First-principles data

compound; space group; method; remark; ΔH_mix relative to GaSb (F-43m) and AlSb (F-43m) [meV/atom]
ordered Al0.25Ga0.75Sb; P-43m; MS2; doubtful: it includes the strain energy of another functional's geometry; 1.419
ordered Al0.5Ga0.5Sb; P-4m2; B3LYP; doubtful: it includes the strain energy of another functional's geometry; 2.285